PBEsol run on In2Ga2STe3 (R3m, No. 160), (11-20) surface plane, 10.4 Å slab finished: surface energy = 0.31 J/m2
PBEsol+DMFT run on ScTiIrCo (F-43m, No. 216), neutral Sc_{Ir}, 32 atoms/cell finished: largest lasting moment of a d shell in the paramagnet = 0.626 μB, largest instantaneous moment of a d shell = 1.611 μB
rev-vdW-DF2 run on Hf2S2TeSe, sheet (remark: doubtful: it includes the strain energy of another functional's geometry) finished: energy of mixing from HfSTe and HfSSe as such sheets = 0.974 meV/atom
r2SCAN run on HfPd3Al2 (P-3m1), (10-10) surface, 7.7 Å film finished: surface energy = 1.73 J/m2